formula & symmetry & system & theory & result \\
\hline
Sc6Ru2Li3Ag & I4mm & - & GGA-PBEsol & aggregate compressional wave velocity V_P 4.527 km/s; polycrystalline shear wave velocity 2.586 km/s; Debye temperature from elastic constants 321.5 K \\
ScHfRuPt & F-43m & - & GGA-PBEsol & formation enthalpy -0.9 eV/atom \\
CsAcS2 & P63/mmc & - & GGA-PBEsol & average electron effective mass 0.56 mₑ \\
InGa2BAs2P2 & Cm & - & r²SCAN & average electron effective mass 0.13 mₑ \\
ZrGeO4 & Pmn21 & - & rigid-ion Morse (force field) & minimum optical phonon frequency ω_min at the Γ point (imaginary modes negative) 95.36 cm^-1 \\
HgGa4P4Te & R3m & (0001) plane strained biaxially by -3.6% & r²SCAN & lattice parameter along the a axis 3.803 Å; c-axis length 51.39 Å; ρ 5.659 g cm⁻³; mean nearest-neighbour (NN) spacing 2.375 Å; shortest Ga nearest-neighbour distance 2.334 Å; distance from Ga to its farthest first-shell neighbor 2.625 Å \\
AgZnIn & F-43m & - & HSE & C44 9.60 GPa; Voigt-Reuss-Hill Poisson ratio ν_VRH 0.439; aggregate compressional wave velocity V_P 3.036 km/s; polycrystalline shear wave velocity 1.005 km/s; Debye temperature from elastic constants 122.4 K \\
WNi2 & Immm & - & SevenNet-0 (machine-learned potential) & cell volume per atom 12 Å³/atom \\